According to r2SCAN+rVV10, CsGdZnTe3 (Cmcm) has a distance to the next valence band of its spin of 0.09 eV. At the r2SCAN+U+rVV10 level, CdI2-type VI2 shows a distance to the next valence band of its spin of 0.02 eV.